[rev-vdW-DF2] Au3In [Pm-3m]: lowest optical phonon at the zone centre (negative if imaginary) = 50.19 cm⁻¹
[DFT (PBEsol)] FrRbAg2Te2 [P-3m1], external pressure of 1.5 GPa: lowest optical phonon at the zone centre (negative if imaginary) = 40.55 cm⁻¹
[r2SCAN meta-GGA] TiVCo2As2 [P-4m2]: lowest optical phonon at the zone centre (negative if imaginary) = 146.3 cm⁻¹
[DFT (PBEsol)] YGaF6 [R-3], cell parameters taken from InGaF6: lowest optical phonon at the zone centre (negative if imaginary) = 132.2 cm⁻¹, mean electronic relative permittivity = 2.316, long-wavelength refractive index (mean over directions) = 1.522, birefringence (extraordinary less ordinary index) = 0.002
[PET-MAD-S 1.6 (machine-learned potential)] HfAgZn [P4/nmm]: lowest optical phonon at the zone centre (negative if imaginary) = 65.80 cm⁻¹
[DFT (PBEsol)] MoNi4 [I4/m], -3% biaxial strain in the (001) plane: lowest optical phonon at the zone centre (negative if imaginary) = 212.5 cm⁻¹
[r2SCAN meta-GGA] ordered InPSTe2.5Se0.5 [P1], -0.5% [010] uniaxial strain: lowest optical phonon at the zone centre (negative if imaginary) = 29.84 cm⁻¹
[SevenNet-0 (machine-learned potential)] Cd3Hg2SeTe4 [R3m], -1.6% biaxial strain in the (10-10) plane: lowest optical phonon at the zone centre (negative if imaginary) = 15.47 cm⁻¹